Calculated properties

Formula  Symmetry  System  Functional  Calculated energy band gap [eV]
(010)-oriented TiW7 surface  Cmmm, No. 65  6.7 Å film  DFT-PBEsol  0.0